Simulation summary

monoclinic Sn2S3Se (C2/m, #12)
functional: r2SCAN+D3(BJ)
harmonic mean of the directional hole effective masses: 0.470 m_0

Mo2SSe3 (P3m1)
functional: GFN1-xTB (tight binding)
remark: doubtful: it relaxed to a cell whose proportions differ from the given one's by over 8%
calculated largest spacing between adjacent energy levels near the Fermi level: 0.806 eV
calculated energy gap between occupied and unoccupied states: 0.806 eV

orthorhombic Zr2TiSnN4Cl4 (Fmm2, #42), point defect Hf_Zr, substitution level 1/6
functional: PBE+D3(BJ)
unit-cell parameter a: 6.973 Å
length of lattice vector b: 8.103 Å
cell parameter along the c axis: 16.11 Å
average of the 4 shortest interatomic distances from the doping site: 2.126 Å
ΔV/V (per-atom volumes): -0.097 %

orthorhombic YSc2In2N5 (010) surface (Imm2, #44), 4.6-Å-thick slab
functional: r2SCAN meta-GGA
nearest-neighbor distance averaged over all atoms: 2.243 Å
film thickness measured between the outermost atomic centers: 2.699 Å
minimum interatomic distance: 2.167 Å

rhombohedral HgZrS3 (11-20) surface (R-3c, #167), 13.2-Å-thick slab
functional: WC
VBM depth below vacuum: 6.1 eV

triclinic Mg4Ge4SN7 (P1, #1), dopants on nearby sites
functional: r2SCAN meta-GGA
remark: doubtful
pair interaction energy E_int (negative values indicate attraction): -1.613 eV

rhombohedral InGaAsBi (11-20) surface (R3m, #160), 6.7-Å-thick slab
functional: DFT (PBE)
VBM depth below vacuum: 4.5 eV

Fe2CoNi (P4/mmm)
functional: EAM (force field)
remark: doubtful: it relaxed to a cell whose proportions differ from the given one's by over 8%
V/N: 11 A^3/atom

orthorhombic MoFe2B4 (Immm, #71)
functional: r2SCAN meta-GGA
magnetic moment: 0.3 Bohr magnetons per atom

monoclinic indium monotelluride (InTe) (C2/m, #12), (010)-oriented surface, 8.9-Å-thick slab
functional: PBE+D3(BJ)
remark: doubtful: it includes the strain energy of another functional's geometry
surface energy: 0.4 J m⁻²

trigonal InAl2N2As (11-20) surface (P3m1, #156), 3.5-Å-thick slab
functional: DFT (PBEsol)
surface energy: 0.6 J m⁻²

hexagonal gallium arsenide (GaAs) (P63/mmc, #194)
functional: AM05
DOS near E_F (about ±0.4 eV): 0.468 states/eV per atom

GeSi4C5 (P3m1)
functional: DFT (PBE)
unit-cell parameter a: 3.126 Å
cell parameter along the c axis: 12.80 Å

C49 titanium disilicide (001) surface (Cmcm, #63), 7.1-Å-thick slab
functional: DFT-LDA
DOS near E_F (about ±0.2 eV): 0.458 states/eV per atom

orthorhombic MgCdZn2O4 (010) surface (Amm2, #38), 11.8-Å-thick slab
functional: r2SCAN meta-GGA
surface energy: 2.6 J m⁻²

orthorhombic Ta3Nb2Si3C2 (Imm2, #44)
functional: DFT-LDA
remark: doubtful: it includes the strain energy of another functional's geometry
formation enthalpy: -0.2 eV atom⁻¹